When the recoil ejection of N from the surface of initially bare Mo(110), then modified (added N: 1.2 per nm²) (kick along the outward normal to the N atom, which has 4 N-Mo bonds to the surface and is outermost, 0.84 nm² cell at 0 K) is calculated with r2SCAN molecular dynamics (remark: not checked against measurements), the outward kinetic energy left to the N once it has escaped (estimated after a recoil of 6.955 eV) is 0.16 eV and the outward kinetic energy left to the N once it has escaped (estimated after a recoil of 9.526 eV) is 2.83 eV.